First-principles data

## Ga$_{4}$N$_{3}$Cl$_{3}$, atomically thin sheet, -1% uniaxial strain along the shortest lattice vector
PBE+D3(BJ) results
remark: doubtful
ionization potential: 6.47 eV

## CoPdF$_{4}$ (space group Cmmm, orthorhombic), in the unit cell of CoNiF$_{4}$
PBE results
average nearest-neighbor distance ⟨d$_{NN}$⟩: 1.962 Å
mean distance d$_{avg}$ of the 6 nearest atoms from the Pd site: 2.128 Å

## TiVO$_{4}$ (space group Cmmm, orthorhombic), (100)-plane biaxial strain: +0.8%
PBE+U results
net spin moment: 0.17 μ_B/atom

## cubic AlAs, (111)-plane biaxial strain: +1%
PBE results
unit-cell edge length a: 5.758 Å
theoretical density: 3.546 g cm⁻³
average nearest-neighbor distance ⟨d$_{NN}$⟩: 2.483 Å
distance from aluminum to the closest atom in its first coordination shell: 2.483 Å
longest Al bond length in the first coordination shell: 2.497 Å
out-of-plane strain normal to (111): -0.480 %
expt.: unstrained AlAs (F-43m): a = 5.66 Å (298 K); unstrained AlAs (sphalerite, F-43m): density 3.732 g/cm³ (293 K, X-ray density)

## L12 LiAu$_{3}$, in the unit cell of NiAu$_{3}$
PBEsol results
Voigt–Reuss–Hill shear modulus: 41.71 GPa
E$_{Hill}$: 114.6 GPa
single-crystal elastic constant C11: 187.0 GPa
single-crystal elastic constant C12: 133.2 GPa
single-crystal elastic constant C44: 55.97 GPa
ν$_{VRH}$: 0.374

## 4H-ZnS (space group P6$_{3}$mc, hexagonal), starting from P63mc structure 1
r²SCAN results
unit-cell edge length a: 3.808 Å
c lattice constant: 12.46 Å
theoretical density: 4.136 g cm⁻³
average nearest-neighbor distance ⟨d$_{NN}$⟩: 2.333 Å
shortest interatomic distance involving Zn: 2.332 Å
expt.: a = 3.82, c = 12.48 Å (4H); ZnS (phase not stated): density 4100 kg/m³, or 4.1 g/cm³ (Ag-activated scintillator)

## KLaSiS$_{4}$ (space group P2$_{1}$/m, monoclinic), +2.4% (001) biaxial strain, out-of-plane dimension fixed
r²SCAN results
average nearest-neighbor distance ⟨d$_{NN}$⟩: 2.402 Å
distance from silicon to the closest atom in its first coordination shell: 2.107 Å
longest Si bond length in the first coordination shell: 2.132 Å

## YSc$_{3}$Ni$_{4}$Sb$_{4}$ (space group P-43m, cubic), under 12 GPa
HSEsol results
calculated band-gap energy: 0.44 eV